DFT results

- amorphous Ge20S56Sb24: a learned potential density ρ 3.676 g/cm3, number density of atoms 35.88 atoms/nm³, mean number of nearest neighbours per atom 2.675
- amorphous Zr50Bi30Ti20 oxide: r2SCAN+rVV10 (remark: a learned potential made the glass) density ρ 6.169 g/cm3, elastic modulus (E) 92.1 GPa, average cation coordination number 5.87, bond length (mean) 2.134 Å, energy of formation -2.96 eV atom⁻¹
- amorphous Ge15P10Se40Te35: DFT (r2SCAN) (remark: a learned potential made the glass) static dielectric constant 14.7
- amorphous ZrO2-TiO2-Nb2O5 (41.3 mol% TiO2 and 5.8 mol% Nb2O5, balance ZrO2): r2SCAN with HSE06's shift (remark: a learned potential made the glass) calculated Tauc bandgap Eg 4.30 eV, n (λ = 633 nm) 2.274
- amorphous Si56Sr28Ba16 oxynitride with 48% N: DFT (r2SCAN) (remark: a learned potential made the glass) static dielectric constant 11.3
- amorphous Si50B25P25 oxide: DFT (r2SCAN) (remark: a learned potential made the glass) static dielectric constant 3.99
- amorphous Co30Fe56P14: DFT (r2SCAN) (remark: a learned potential made the glass) density ρ 7.625 g/cm3, mean number of nearest neighbours 12.4, bond length (mean) 2.549 Å, energy of formation -0.0697 eV atom⁻¹
- amorphous Si0.45Ta0.45Ti0.1OxNy (N/(N+O) = 0.34): a learned potential density ρ 5.170 g/cm3, number density of atoms 70.59 atoms/nm³, average cation coordination number 4.631
- amorphous La2O3-HfO2-Bi2O3 (39.1 mol% La2O3 and 17.2 mol% Bi2O3, balance HfO2): r2SCAN+rVV10 (remark: a learned potential made the glass) density ρ 7.529 g/cm3, elastic modulus (E) 75.4 GPa, average cation coordination number 6.11, bond length (mean) 2.336 Å, energy of formation -3.22 eV atom⁻¹
- amorphous Al0.4Si0.4Y0.2OxNy (N/(N+O) = 0.3): r2SCAN+rVV10 (remark: a learned potential made the glass) density ρ 3.461 g/cm3, elastic modulus (E) 134 GPa, average cation coordination number 4.63, bond length (mean) 1.925 Å, energy of formation -2.63 eV atom⁻¹
- amorphous La2O3-TiO2-ZrO2-Ta2O5 (37 mol% TiO2, 14.8 mol% ZrO2 and 3.7 mol% Ta2O5, balance La2O3): r2SCAN+rVV10 (remark: a learned potential made the glass) density ρ 5.799 g/cm3, elastic modulus (E) 86.3 GPa, average cation coordination number 6.48, bond length (mean) 2.319 Å, energy of formation -3.65 eV atom⁻¹
- amorphous Sb10Se69Te21: DFT (r2SCAN) (remark: a learned potential made the glass) static dielectric constant 20.0
- amorphous Si53Al19Y18Zr10 oxynitride with 18% N: DFT (r2SCAN) (remark: a learned potential made the glass) static dielectric constant 8.93
- amorphous Ge0.84Pb0.16O1.84: r2SCAN+rVV10 (remark: a learned potential made the glass) density ρ 4.703 g/cm3, elastic modulus (E) 45.5 GPa, average cation coordination number 4.41, bond length (mean) 1.924 Å, energy of formation -1.70 eV atom⁻¹
- amorphous Al0.55Si0.45OxNy (N/(N+O) = 0.15): r2SCAN with HSE06's shift (remark: a learned potential made the glass) calculated Tauc bandgap Eg 5.63 eV, n (λ = 633 nm) 1.653
- amorphous ZrO2-Nb2O5-Bi2O3 (19.3 mol% Nb2O5 and 14 mol% Bi2O3, balance ZrO2): r2SCAN with HSE06's shift (remark: a learned potential made the glass) calculated Tauc bandgap Eg 4.05 eV, n (λ = 633 nm) 2.291